formula	symmetry	theory	result
Sc3IrPd2	P4/mmm	r²SCAN	interband part of Im ε(ω) at a photon energy of 3 eV 5.2; interband part of Im ε(ω) at a photon energy of 5 eV 15
La2Pd5Ga4	Fmmm	r²SCAN	interband part of Im ε(ω) at a photon energy of 3 eV 9.3; interband part of Im ε(ω) at a photon energy of 5 eV 7.2
Cs2CeAg2Te4	C2/m	r2SCAN + spin-orbit coupling	r2SCAN+SOC band gap 0.13 eV
Mn2Sn(PO4)3	R-3c	r2SCAN+U	⟨V_Bader⟩(Mn) 9.0 Å³; ⟨V_Bader⟩(Sn) 11.1 Å³; ⟨V_Bader⟩(P) 2.9 Å³; ⟨V_Bader⟩(O) 15.2 Å³
Ti2IrTe6	C2/m	r2SCAN+rVV10	interband part of Im ε(ω) at a photon energy of 0.5 eV 6.1; interband part of Im ε(ω) at a photon energy of 0.75 eV 8.8; interband part of Im ε(ω) at a photon energy of 1 eV 16; interband part of Im ε(ω) at a photon energy of 1.25 eV 14; interband part of Im ε(ω) at a photon energy of 1.5 eV 12; interband part of Im ε(ω) at a photon energy of 2 eV 13
triclinic C12H24MgO2	P-1	r2SCAN+rVV10	formation energy from the elements -0.20 eV/atom
monoclinic NbV8Al2	C2/m	r²SCAN	Nb 4d electron count per atom (filled states) 4.5; occupied Nb 4d band centre relative to E_F -2.19 eV; V 3d electron count per atom (filled states) 3.9; occupied V 3d band centre relative to E_F -1.61 eV; Al 3p electron count per atom (filled states) 2.6; occupied Al 3p band centre relative to E_F -3.13 eV
orthorhombic TiTa14W	Cmmm	r²SCAN	Ti 3d electron count per atom (filled states) 2.8; occupied Ti 3d band centre relative to E_F -1.33 eV; Ta 5d electron count per atom (filled states) 4.0; occupied Ta 5d band centre relative to E_F -1.76 eV; W 5d electron count per atom (filled states) 5.1; occupied W 5d band centre relative to E_F -1.93 eV